Calculated properties

SnPt2SrAs (No. 11), (010) surface plane, d_slab = 4.5 Å by DFT-HSE06 => calculated electronic band gap 0.00 eV